Computed values

La<sub>2</sub>Pd<sub>3</sub>Zn<sub>6</sub> [P-62m], (10-10) surface plane, 13.2 Å film
functional: HSE06 hybrid DFT
calculated E<sub>g</sub>: 0.0 eV

Ge<sub>2</sub>IrLaSi [I4mm], (100) surface plane, 8.8 Å film
functional: r2SCAN meta-GGA
work function φ: 4.2 eV